Simulation summary

Calculations on an ultrathin sheet of ZrGeSSe<sub>3</sub> (Cmc2<sub>1</sub>, No. 36) (N = 2 layers) with vdW-DF3-opt1 yield an electron affinity χ of 4.35 eV.

With r²SCAN, we obtain for CdHg<sub>2</sub>Te<sub>3</sub> (1 0 0) (I-4m2, No. 119) (4.6 Å thick film) an electron affinity χ of 3.68 eV.

With PBEsol, we obtain for Sr<sub>2</sub>Sb<sub>2</sub>Te (1 0 0) (I4/mmm, No. 139) (8.6 Å thick film) an electron affinity χ of 4.10 eV.

Calculations on In<sub>3</sub>GaAl<sub>2</sub>N<sub>6</sub> (1 0 0) (C2, No. 5) (9.9 Å thick film) with HSEsol yield an electron affinity χ of 4.01 eV.

Calculations on the (0 1 0) surface of GeS<sub>2</sub> (germanium disulfide) (Fdd2, No. 43) (15.0 Å thick film) with optB88-vdW yield an electron affinity χ of 4.79 eV.

With r²SCAN+D3(BJ)-ATM, we obtain for the (010) surface of AgZnInSe3 (Cm) (6.2 Å film) an electron affinity χ of 4.17 eV.

Calculations on RaPbTeO<sub>6</sub> (11-20) (P312, No. 149) (5.5 Å thick film) with PBEsol yield an electron affinity χ of 5.32 eV.

With r²SCAN, we obtain for O'3-sodium nickel oxide (1 0 0) (C2/m, No. 12) (5.0 Å thick film) an electron affinity χ of 6.09 eV.

Calculations on Al<sub>3</sub>PAs<sub>2</sub> (10-10) (P6<sub>3</sub>mc, No. 186) (3.4 Å thick film) with r²SCAN yield an electron affinity χ of 2.96 eV.

With HSE06, we obtain for the (1 0 1) surface of AmOCl (americium oxychloride) (P4/nmm, No. 129) (13.6 Å thick film) (remark: doubtful) an electron affinity χ of 3.66 eV.

With r²SCAN+D4, we obtain for an ultrathin sheet of GaCl (gallium monochloride) (C2/m, No. 12) (N = 3 layers) an electron affinity χ of 3.94 eV.

With r²SCAN, we obtain for the (010) surface of TlInTiF6 (Cm) (6.0 Å film) an electron affinity χ of 3.42 eV.

With PBEsol+D3, we obtain for GaAl<sub>2</sub>BN<sub>4</sub> (1 0 0) (I-4, No. 82) (10.6 Å thick film) (remark: doubtful: a missing or small moment may come from starting with too little spin, or none) an electron affinity χ of 5.73 eV.

With MS0, we obtain for the (010) surface of Ag2SiTe3 (Cc) (13.3 Å film) an electron affinity χ of 4.43 eV.

Calculations on Y<sub>2</sub>ScN<sub>3</sub> (11-20) (P-3m1, No. 164) (5.0 Å thick film) with r²SCAN yield an electron affinity χ of 2.69 eV.

Calculations on Rb<sub>2</sub>P<sub>2</sub>MnS<sub>6</sub> (0 1 0) (P2<sub>1</sub>/c, No. 14) (18.3 Å thick film) with HSE06 yield an electron affinity χ of 1.82 eV.

With MS0, we obtain for a (110) thin film of Ba<sub>2</sub>AuSb (around 12 Å in thickness, indices relative to the ordered structure's axes) an electron affinity χ of 2.39 eV.

Calculations on the (0 0 1) surface of CaPbO<sub>3</sub> (calcium metaplumbate) (Pnma, No. 62) (5.7 Å thick film) with PBEsol yield an electron affinity χ of 4.27 eV.

Calculations on Cs<sub>2</sub>RuO<sub>2</sub>Cl<sub>4</sub> (1 0 0) (I4/mmm, No. 139) (3.6 Å thick film) with HSE06 yield an electron affinity χ of 4.14 eV.

With PBEsol, we obtain for a (010) film of Bi5Sb7 (about 13 Å thick ({11-20} on the underlying hexagonal axes), with P for the outermost Sb) an electron affinity χ of 4.37 eV.

With GAM, we obtain for ordered CdS<sub>0.4</sub>Te<sub>0.6</sub> (1 0 0) (Imm2, No. 44) (6.6 Å thick film) an electron affinity χ of 3.83 eV.

Calculations on the (100) surface of CsNa2H3 (Immm) (8.2 Å film) with BLYP+SOC yield an electron affinity χ of 0.80 eV.

Calculations on SrAg<sub>2</sub>GeS<sub>4</sub> (0 0 1) (I222, No. 23) (11.4 Å thick film) with PBEsol yield an electron affinity χ of 3.96 eV.

Calculations on ordered Mg<sub>0.25</sub>Cd<sub>0.75</sub>S<sub>0.75</sub>Se<sub>0.25</sub> (0 1 0) (Cm, No. 8) (4.1 Å thick film) with HSE06 yield an electron affinity χ of 3.39 eV.